formula & symmetry & system & functional & remark & result \\
\hline
AlP & F-43m, no. 216 & Al-site Ca at the (111) ISF, charge state -1, relative to its bulk site on the lower-energy side of the polar fault & r²SCAN (VASP) & not checked against measurements; uncertain by about 0.005 eV from the potential step across the fault & site energy at 0.4 Å from the fault center toward the cation face (hexagonal stacking) -0.144 eV; relative energy of the site in a hexagonally stacked layer 2.8 Å from the fault centre towards the anion-terminated face -0.036 eV; site energy at 3.6 Å from the fault center toward the cation face (cubic stacking) -0.080 eV; site energy E_site in cubic (ABC) stacking at a distance of 5.9 Å from the central plane of the fault in the anion-face direction -0.001 eV; site energy at 9.9 Å from the fault center toward the cation face (cubic stacking) 0.068 eV \\
BAs & F-43m, no. 216 & substitutional Te solute on the As site at a coherent (111) twin boundary, rotation twin, q = +1, ΔE = E(defect at twin) − E(defect in bulk on the polar fault's lower-energy side) & r²SCAN (VASP) & not checked against measurements; uncertain by about 0.005 eV from the potential step across the fault & site energy at 1.1 Å from the fault center toward the cation face (hexagonal stacking) -0.034 eV; site energy E_site in cubic (ABC) stacking at a distance of 1.7 Å from the central plane of the fault in the anion-face direction -0.023 eV; site energy at 3.8 Å from the fault center toward the cation face (cubic stacking) 0.025 eV; site energy E_site in cubic (ABC) stacking at a distance of 4.5 Å from the central plane of the fault in the anion-face direction -0.004 eV; site energy at 6.6 Å from the fault center toward the cation face (cubic stacking) 0.027 eV \\
GaSb & F-43m & Ti on Ga's site at the antiphase boundary on (110), charge +1, relative to its site in the bulk & HSE06 on r²SCAN geometries (VASP) & not checked against measurements & segregation energy at a site with 1 gallium and 3 antimony neighbours, 1.0 Å from the fault centre 0.325 eV; site energy at 3.3 Å from the fault center with 4 Sb neighbors -0.015 eV \\
Ge & Fd-3m, no. 227 & substitutional Si solute on the Ge site at a coherent (111) twin boundary, charge state 0, relative to its bulk site & PBEsol on rescaled r²SCAN geometries (VASP) & not checked against measurements & segregation energy in a hexagonally stacked layer 1.2 Å from the fault centre 0.009 eV; site energy ΔE in a cubic (ABC) stacking environment, 2.1 Å from the central plane of the planar defect -0.007 eV \\
Si & Fd-3m & Al on Si's site at the coherent twin boundary on (111), charge -1, relative to its site in the bulk & HSE06 on r²SCAN geometries (VASP) & not checked against measurements & segregation energy in a hexagonally stacked layer 1.2 Å from the fault centre -0.028 eV; site energy ΔE in a cubic (ABC) stacking environment, 2.0 Å from the central plane of the planar defect -0.016 eV \\
Al & Fm-3m, no. 225 & substitutional W solute on the Al site at a coherent (111) twin boundary, relative to the bulk site & PBEsol on rescaled r²SCAN geometries (VASP) & not checked against measurements; the reference site may not be converged & segregation energy in a hexagonally stacked layer 0.0 Å from the fault centre -0.053 eV; site energy ΔE in a cubic (ABC) stacking environment, 2.3 Å from the central plane of the planar defect 0.231 eV \\
Ru & Fm-3m, no. 225 & Ru-site Sc at the (111) ISF, relative to the bulk site & r²SCAN (VASP) & not checked against measurements & segregation energy in a hexagonally stacked layer 1.1 Å from the fault centre 0.455 eV; site energy ΔE in a cubic (ABC) stacking environment, 3.2 Å from the central plane of the planar defect 0.075 eV; site energy ΔE in a cubic (ABC) stacking environment, 5.4 Å from the central plane of the planar defect -0.113 eV; site energy ΔE in a cubic (ABC) stacking environment, 9.8 Å from the central plane of the planar defect -0.021 eV \\
GaAs & F-43m & S on As's site at the coherent twin boundary on (111), a rotation twin, charge +1, relative to its site in the bulk on the polar fault's lower-energy side & PBEsol on rescaled r²SCAN geometries (VASP) & not checked against measurements; uncertain by about 0.005 eV from the potential step across the fault & site energy at 1.2 Å from the fault center toward the cation face (hexagonal stacking) -0.022 eV; site energy E_site in cubic (ABC) stacking at a distance of 2.1 Å from the central plane of the fault in the anion-face direction -0.006 eV \\